| compound | space group | system | theory | isotropic hyperfine parameter a for ¹¹B [MHz] | axial part b of the boron-11 hyperfine tensor (where A∥ = a + 2b) [MHz] | e²qQ/h for ¹¹B [MHz] | net spin within the atom's Voronoi cell [electrons] |
|---|---|---|---|---|---|---|---|
| h-BN | P63/mmc | Al on B's site next to Be on B's site, at the measured lattice, charge +1, spin 1, about C1 symmetry, nucleus: B with 3 N at 1.42 to 1.44 Å, 3.18 Å from the atom with the most spin | DD-PBE0 on HSE06 geometries | -11.6 | -1.90 | 3.73 | -0.025 |